Computed values

single Ir-for-Si substitution in the terminating Si plane of CoSi2(111), Ir relaxes off the site / rev-vdW-DF2 / height of Ir above the clean surface's top atoms: -2.11 Å / displacement of Ir from the lattice site: 2.11 Å / distance from Ir to the nearest Si: 2.46 Å / distance from Ir to the nearest Co: 2.60 Å / Bader charge of Ir: -1.17 e / largest displacement of a host atom: 0.43 Å
substitutional Ir at the Ti site 1.8 Å below the Si-terminated C54-TiSi2(111) surface, axes a < b < c / rev-vdW-DF2 (remark: the clean surface is partly reconstructed) / height of Ir above the clean surface's top atoms: -2.19 Å / displacement of Ir from the lattice site: 0.44 Å / distance from Ir to the nearest Si: 2.42 Å / Bader charge of Ir: -1.34 e / largest displacement of a host atom: 0.37 Å